First-principles data

Task: estimate the DFT-HSE06 result for free carriers (electrons) in triclinic NdCuW$_2$O$_8$ [No. 2].
Answer: Seebeck coefficient at 300 K (doping 1e+18 per cm³) -600 μV/K, Seebeck coefficient at 300 K (doping 1e+19 per cm³) -402 μV/K, Seebeck coefficient at 300 K (doping 1e+20 per cm³) -209 μV/K and Seebeck coefficient at 300 K (doping 1e+21 per cm³) -62 μV/K

Q: What does DFT-r2SCAN give for orthorhombic La$_4$O$_4$S$_3$ [No. 38]?
A: The nearest neighbours (S–S) is 2.15 Å, the nearest neighbours (La–O) is 2.34 Å and the nearest neighbours (La–S) is 3.10 Å.

Task: estimate the DFT-r2SCAN result for trigonal La$_6$NiGe$_2$S$_{14}$ [No. 143].
Answer: rms displacement along one axis at 0 K (La) 0.037 Å, rms displacement along one axis at 0 K (Ni) 0.050 Å, rms displacement along one axis at 0 K (Ge) 0.040 Å and rms displacement along one axis at 0 K (S) 0.053 Å

Task: estimate the r2SCAN+U result for trigonal Ba$_3$NiNb$_2$O$_9$ [No. 164].
Answer: percent change of axes for 1 percent of volume (a) 0.34 and percent change of axes for 1 percent of volume (c) 0.33

Q: What does DFT-r2SCAN give for pyrope garnet Mg$_3$Al$_2$Si$_3$O$_{12}$?
A: The strongest infrared line is 877 cm-1, the strongest infrared line's intensity is 3412 km/mol, the total infrared intensity is 14761 km/mol and the highest polar longitudinal frequency is 1057 cm-1.

Task: estimate the r2SCAN+SOC result for electrons in Cs2Hg3S4 [Ibam].
Answer: Seebeck coefficient at 300 K (doping 1e+18 per cm³) -351 μV/K, Seebeck coefficient at 300 K (doping 1e+19 per cm³) -167 μV/K and Seebeck coefficient at 300 K (doping 1e+20 per cm³) -48 μV/K

Task: estimate the r2SCAN+rVV10 and r2SCAN result for monoclinic Ag$_2$SiSe$_3$ [No. 9].
Answer: elastic constant (C44) 29.5 GPa, elastic constant (C55) 9.5 GPa, elastic constant (C66) 14.3 GPa, elastic constant (C15) 4.5 GPa, elastic constant (C25) -1.9 GPa and elastic constant (C35) 3.5 GPa

Q: What does DFT-r2SCAN give for trigonal Na$_5$Al(PO$_4$)$_2$F$_2$ [No. 147] (300 K)?
A: The median free path (heat carriers) is 8.3 nm, the median speed (heat carriers) is 3.1 km/s and the median lifetime (heat carriers) is 2.6 ps.